Computed values

r2SCAN+DMFT at 600 K with a fixed double counting, paramagnetic predicts that FeNiP (P-62m) has a paramagnet's gap by DMFT of 0.0 eV, a largest instantaneous local moment along one axis by DMFT of 1.99 μB and a paramagnet's largest lasting local moment along one axis by DMFT of 1.07 μB.

PBEsol+DMFT at 600 K with J = 0 eV and a fixed double counting, paramagnetic gives Ti4Ni2As3 (Amm2) (j: 0.0, double counting: fixed, bands: pbesol, kelvin: 600) a paramagnet's gap by DMFT of 0.0 eV, a mass enhancement by DMFT of 1.22, an electronic heat capacity coefficient γ by DMFT, per formula unit of 16.0 mJ/(mol K²), a paramagnet's largest lasting local moment along one axis by DMFT of 0.11 μB and a largest instantaneous local moment along one axis by DMFT of 1.503 μB.

r2SCAN+DMFT at 600 K with a fixed double counting, paramagnetic gives Fe4Pt (I4/m) (double counting: fixed, bands: r2scan, kelvin: 600) a paramagnet's gap by DMFT of 0.0 eV and an instantaneous local moment by DMFT of 2.536 μB.

PBEsol+DMFT at 600 K with a fixed double counting, paramagnetic predicts that SrCa2Rh6P6 (Immm) has a paramagnet's gap by DMFT of 0.0 eV, a mass enhancement by DMFT of 1.10, an electronic heat capacity coefficient γ by DMFT, per formula unit of 22.2 mJ/(mol K²), an instantaneous local moment by DMFT of 1.185 μB and a lasting local moment by DMFT of 0.09 μB.

r2SCAN+DMFT at 600 K with a fixed double counting, paramagnetic predicts that TiSn2 (Fddd) has a paramagnet's gap by DMFT of 0.0 eV, a mass enhancement by DMFT of 1.21, an electronic heat capacity coefficient γ by DMFT, per formula unit of 5.6 mJ/(mol K²), a largest instantaneous local moment along one axis by DMFT of 1.61 μB and a paramagnet's largest lasting local moment along one axis by DMFT of 0.22 μB.

r2SCAN+DMFT at 600 K with a fixed double counting, paramagnetic predicts that Ni3PtSi4 (P21/m) has a paramagnet's gap by DMFT of 0.0 eV, a mass enhancement by DMFT of 1.09, an electronic heat capacity coefficient γ by DMFT, per formula unit of 4.9 mJ/(mol K²), a largest instantaneous local moment along one axis by DMFT of 0.95 μB and a paramagnet's largest lasting local moment along one axis by DMFT of 0.04 μB.

PBEsol+DMFT at 600 K with a fixed double counting, paramagnetic gives Mn3FeAl4 (P4/mmm) a paramagnet's gap by DMFT of 0.0 eV, a largest instantaneous local moment along one axis by DMFT of 2.97 μB and a paramagnet's largest lasting local moment along one axis by DMFT of 2.57 μB.

PBEsol+DMFT at 600 K with a fixed double counting, paramagnetic gives VNiAs (Pnma) a paramagnet's gap by DMFT of 0.0 eV, a mass enhancement by DMFT of 1.85, an electronic heat capacity coefficient γ by DMFT, per formula unit of 10.1 mJ/(mol K²), an instantaneous local moment by DMFT of 2.162 μB and a lasting local moment by DMFT of 0.93 μB.

r2SCAN+DMFT at 600 K with a fixed double counting, paramagnetic predicts that TaFeB (P-62m) (double counting: fixed, kelvin: 600) has a paramagnet's gap by DMFT of 0.0 eV.

PBEsol+DMFT at 600 K with a fixed double counting, paramagnetic predicts that NiSi2 (Fm-3m) has a paramagnet's gap by DMFT of 0.0 eV, a mass enhancement by DMFT of 1.08, an electronic heat capacity coefficient γ by DMFT, per formula unit of 2.1 mJ/(mol K²), a largest instantaneous local moment along one axis by DMFT of 0.98 μB and a paramagnet's largest lasting local moment along one axis by DMFT of 0.02 μB.

PBEsol+DMFT at 600 K with a fixed double counting, paramagnetic gives Mn5Co6Al (Cmmm) a paramagnet's gap by DMFT of 0.0 eV, a largest instantaneous local moment along one axis by DMFT of 3.46 μB and a paramagnet's largest lasting local moment along one axis by DMFT of 3.23 μB.

PBEsol+DMFT at 600 K with a fixed double counting, paramagnetic predicts that Sc5Co2 (C2/c) has a paramagnet's gap by DMFT of 0.0 eV, a mass enhancement by DMFT of 1.04, an electronic heat capacity coefficient γ by DMFT, per formula unit of 22.8 mJ/(mol K²), a largest instantaneous local moment along one axis by DMFT of 1.38 μB and a paramagnet's largest lasting local moment along one axis by DMFT of 0.05 μB.